Simulation summary

With B3LYP-D4/C-PCM, we obtain for the second transition state in the aqueous cleavage of the Si-O bond of C8H24O4Si4 (SMILES C[Si]1(C)O[Si](C)(C)O[Si:1](C)(C)[O:2][Si](C)(C)O1, between its mapped atoms) by acid hydrolysis with H3O⁺ (3 further explicit waters, etchant at 1 mol/L, associative path; at this point: Si-O breaks and H transfer) a Si-O distance (bond to the leaving group) of 2.208 Å and a magnitude of the imaginary frequency of 65 cm-1.
With B3LYP-D4/C-PCM, we obtain for the first transition state in the aqueous cleavage of the Si-O bond of Si(OH)-O at a corner of the cage Si4O6, whose other corners bear H (a cluster model of SiO2) by HF (3 further explicit waters, etchant at 1 mol/L, associative path; at this point: Si-F forms) a Si-O distance (bond to the leaving group) of 1.662 Å, a magnitude of the imaginary frequency of 183 cm-1, a Si-F distance (forming bond) of 2.339 Å and an angle between the forming bond and the bond to the leaving group of 81 degrees.